Calculated properties

## anti-K2NiF4-type Ca4Sb2O, (001) face, outermost layer Ca, subsurface Sb, from the bulk band edges
r²SCAN+rVV10 results
electron affinity: 2.76 eV

## wollastonite (CaSiO3) (#2), Si-site P, on the 2i (0.23, 0.11, 0.31) site
DD-RSH-CAM results
transition level above valence band (+1/-1): 7.15 eV
transition level below conduction band (+1/-1): 1.91 eV

## K4B10O15(OH)4 (C2/c), (11-1) surface, ending in K over half a plane of K2H2 and O, from the bulk band edges
r²SCAN results
electron affinity: -0.04 eV

## fergusonite NbYO4 (#15), O vacancy, Wyckoff position 8f (0.25, 0.47, 0.2)
r²SCAN with HSE06 band edges results
emission width at 300 K (hole capture at charge +1): 0.65 eV

## gallium aluminum phosphide (GaAl2P3) (#9), (33-1) face, outermost layer GaAl2P3, subsurface GaAl2P3
r²SCAN results
mean surface energy: 1.00 J/m²
empty surface states below conduction bottom: 0.46 eV
mean tensile surface stress averaged over directions: 0.6 N/m

## palladium sulfide (Pd4S) (#114), dilute solid solution of aluminum
r²SCAN results
remark: it replaces S
heat of solution at saturation: 1.03 eV
change of volume: 0.6 Å³ per solute atom

## MgGeO3 ilmenite, Mg vacancy
HSE06 results
remark: further charges may be stable
transition level above valence band (+2/+1): 1.30 eV
transition level below conduction band (+2/+1): 4.64 eV
transition level above valence band (+1/0): 1.43 eV
transition level below conduction band (+1/0): 4.51 eV
transition level above valence band (0/-1): 1.64 eV
transition level below conduction band (0/-1): 4.30 eV

## Y9In3N2 (P-3m1), (10-10) surface, ending in half a plane of YIn over 2 Y
r²SCAN results
outer atoms move out from slab middle (Y): -0.19 Å
outer atoms move out from slab middle (In): -0.29 Å

## GdFeO3-type TiSmO3, (100) face, outermost layer 2 O, subsurface Sm
r²SCAN+U results
remark: 4f levels left out
tensile surface stress averaged over directions: 1.0 N/m

## AuLa4O4I3 (#38)
r²SCAN+rVV10 results
calculated least direct gap with spin-orbit coupling: 3.02 eV

## mercury cadmium sulfide (HgCd2S3) (#36), (100) face, outermost layer CdS, subsurface CdS, from the bulk band edges
r²SCAN+rVV10 results
ionization potential: 6.16 eV

## yttrium bismuth gallium sulfide (Y2BiGaS6) (#11), (100) face, outermost layer Bi, subsurface a half-occupied layer of S and S
r²SCAN+rVV10 results
empty surface states below conduction bottom: 1.55 eV
tensile surface stress averaged over directions: -0.2 N/m